formula & symmetry & case & theory & remark & surface energy σ [J/m²] \\
\hline
Pb₂MgSSe₂ & Imm2 & (100) surface, 10.2 Å film & DFT-LDA & doubtful: it includes the strain energy of another functional's geometry & 0.72 \\
SrSiV2O8 & P-3 & (10-10) surface, 4.6 Å film & CHGNet 0.3.0+D3(BJ) (machine-learned potential) & - & 0.58 \\